Simulation summary

the reaction CH2CCH* → CH2CC* + H* on Al/Cu-terminated η2-CuAl(001) (axes b < c < a) | harmonic transition-state theory on optB88-vdW//rev-vdW-DF2 (remark: the same calculation in rev-vdW-DF2 missed its lab check on barriers) | log10 k$_{f}$(200 °C) in s⁻¹ 1.3 | log10 k$_{f}$(300 °C) in s⁻¹ 3.4 | log10 k$_{f}$(400 °C) in s⁻¹ 4.9 | base-10 logarithm of the per-site reverse rate constant in s⁻¹ at 300 °C and unit coverages 6.9
initially bare cubic TaN(100), then modified (added F: 2.6 per nm²), recoil ejection of F from the surface, kick along the outward normal to the F atom, which has 1 F-Ta bond to the surface and is outermost, 0.77 nm² cell at 0 K, one trajectory after a recoil of 6.326 eV | r2SCAN molecular dynamics (remark: the fragment may still share charge with the slab where its flight was stopped) | F rise (t = 6.99 fs) 0.54 Å | F rise (t = 15.15 fs) 1.07 Å | F rise (t = 23.18 fs) 1.51 Å | F rise (t = 34.36 fs) 2.04 Å | F rise (t = 46.91 fs) 2.58 Å
a-InGaZnO (In:Ga:Zn = 1:3:2), Ga atom (neighbours O at 1.88, 1.88 and 1.90 Å; nearest metal Zn at 2.98 Å; 2.13 Å from the defect) with the most spin in its sphere at an O vacancy holding one H (charge 0; as H on metal; the missing O was bonded to 2 Ga and 1 Zn; nearest metals Ga at 2.0 Å, Zn at 2.0 Å, Ga at 2.1 Å, Ga at 3.4 Å and Zn at 3.9 Å) | r²SCAN (remark: not checked against measurements; a learned potential made the glass; this method's Ga and In couplings were 30 to 70% too small in two measured radicals; the isotropic part lacks core polarization; this form is never the stable one in HSE06) | Ga-69 isotropic HFCC 3920 MHz | ⁶⁹Ga principal hyperfine coupling (smallest in magnitude) 3833 MHz | principal value of A(⁶⁹Ga) with the second-largest magnitude 3834 MHz | gallium-69 principal hyperfine parameter A of largest magnitude 4092 MHz
hexagonal La2O3 in P-3m1, Sc on La's site, net spin 1 μB at charge +1 and 0 μB at charge 0 | HISS (remark: the host also self-traps holes; such values missed their lab check) | vertical photoionisation energy for hole release from charge state +1 2.31 eV
(-111)-oriented monoclinic HfO$_{2}$ with a bare surface, band of the Hf-F stretch of F bonded to Hf and Mo (mixed with the symmetric Mo-F stretch of F bonded to Hf and Mo; the highest in wavenumber of 3 such; one mode per cell) at the reacting site after the step MoF6 → MoF5* + F*, 1.3 nm² cell | r2SCAN+rVV10 (remark: other bonds also changed, which the equation doesn't show; the product may have lower forms) | average length of the stretching bonds 2.107 Å | bond-parallel Cartesian force constant k$_{∥}$ between the two bonded atoms 6.0 eV/Å² | share of the assigned vibration in the band 30 %
Zr-doped wurtzite AlN with Zr on 6.25% of cation sites and charge-compensating vacancies on 2.08% of cation sites, (0001) film at +1% biaxial strain, one quasi-random Al44Zr3N48 cell, uniform polarization reversal through the layered hexagonal structure | DFT-LDA (remark: not checked against measurements) | ferroelectric switching energy barrier 230.1 meV per formula unit | total energy change on polarization reversal with the dopant configuration frozen 0.1 meV per formula unit | half the switched polarization along c 120.3 μC/cm²
a-GaZnO (Ga:Zn = 1:5), O atom (bonded to 1 Ga and 2 Zn; to 1 Ga and 3 Zn without the defect; 3.67 Å from the defect) at interstitial H (charge +1; as a hydroxyl; nearest metals Zn at 2.4 Å, Zn at 2.4 Å, Zn at 2.5 Å, Zn at 2.6 Å and Zn at 2.8 Å) | HSE06 on r2SCAN geometries (remark: such values missed their lab check; a learned potential made the glass; includes a lasting rearrangement of the glass; the sign means little, as η is near 1) | ¹⁷O C_Q -4.15 MHz
Mg3CdTe4 in P-43m, Sn on Cd's site, an ordered alloy | HSE | most positive stable charge state 2 e | minimum stable charge state 0.00 e
a-GeSe, one N2 molecule, at one cell's lowest site, centred 2.22 Å from the nearest atom of the undisturbed glass, closest contact N to Ge 2.95 Å | r2SCAN on r2SCAN+rVV10 geometries (remark: not checked against measurements; a learned potential made the glass; bonds of the glass change) | dissolution energy (referenced to the free gas, negative if favorable) 0.67 eV
rearranged fluorinated m-ZrO$_{2}$(-111) with surface F, after 3.0 O/nm² are each replaced by 2 F, reaction O(surface) + 2 HF(g) → 2 F(surface) + H2O(g), 1.33 nm² cell | RPBE//r2SCAN+rVV10 (remark: not checked against measurements; a rebuilt layer, which a real surface needn't reach) | mean ΔE$_{rxn}$ from 2.3 nm⁻² up to this coverage -0.70 eV
tungsten monocarbide (WC) in #187, vacancy-mediated migration of Ca, on W's site, paired with a vacancy of W | r²SCAN | QTAIM charge of Ca in the ground-state configuration 1.27 e | local magnetic moment on Ca in the most stable configuration 0.11 μ_B | relaxation volume Ω$_{rel}$ of the lowest-energy state 5.4 Å^3 | minimum Ca-C distance in the ground state 2.30 Å | minimum Ca-W distance in the ground state 2.98 Å
alpha-Al2O3 in R-3c, Cl on O's site next to a vacancy of Al, in its lowest form at each charge | DD-r2SCAN (remark: not checked against measurements) | lowest diagonal component of the elastic dipole tensor in its principal axes, for charge state -2 and a Fermi level at the valence band edge (positive if it swells the crystal) 9.5 eV | second-largest principal value of the elastic dipole tensor P$_{ij}$ at q = -2 with the Fermi level at the valence band edge (positive sign for expansion) 18.5 eV | highest principal component of the elastic dipole tensor, P$_{max}$ (charge state -2, Fermi level at the valence band maximum, positive for expansion of the host) 30.4 eV
a-La$_{2}$Si$_{2}$O$_{7}$, reaction Si-O + H2 → Si-H + H-O of one molecule with one Si-O bond, at one 1.61 Å bond picked as typical, with the attacked Si bonded to 4 O, and the leaving O to 1 Si and 2 La at angles of 100° and 143° to the bond | transition-state theory on r2SCAN+rVV10 (remark: not checked against measurements; a learned potential made the glass; the search is unsure in glasses with a metal; includes the molecule's move from another atom, where it may react more easily; the attacked bond doesn't fully break; no tunnelling or back reaction) | decadic logarithm of the rate coefficient in s⁻¹ for a molecule in the site neighbouring the bond at 400 °C 0.6 | decadic logarithm of the rate coefficient in s⁻¹ for a molecule in the site neighbouring the bond at 900 °C 5.8
a-InZnO (In:Zn = 1:5), O atom (neighbours Zn at 2.00 Å (which has 5 O), Zn at 2.01 Å (4 O), In at 2.03 Å (4 O), Zn at 2.08 Å (4 O)), defect-free, quenched sample 6 | HSE06 ΔSCF on r2SCAN geometries (remark: not checked against measurements; a learned potential made the glass) | O 1s binding energy relative to the average for oxygen in the defect-free film 0.10 eV
clean silicon (100) surface with p(2×2) dimer buckling, band of the Si-Cl stretch of Cl bonded to Si (one mode per cell) at the reacting site after the step MoO2Cl2 → MoO2Cl* + Cl*, 1.2 nm² cell | r2SCAN+rVV10 (remark: not checked against measurements; the product may have lower forms) | integrated IR absorption intensity per cell, polarised along the surface normal 13 km/mol
SiO2 on Si0.75Ge0.25(110) strained to Si, O atom (bonded to 2 Si at 1.62 Å with an angle of 128°; 2.2 Å from the defect's centre; 5.3 Å into the amorphous SiO2 from the interface) at a Si dangling bond (backed by three O) with added Cl (charge 0; 4.6 Å into the amorphous SiO2 from the interface) in a stack | r2SCAN ΔSCF on HSE06 geometries (remark: atoms' shifts narrowly missed their lab check; one small model of the interface) | ΔBE(O 1s) vs. the interior mean of defect-free amorphous SiO$_{2}$ 0.02 eV